Computed values

Si5CGe4 [Imm2], (100) surface, 5.6 Å film by PBE (remark: doubtful: it includes the strain energy of another functional's geometry) -> surface energy 0.97 J/m²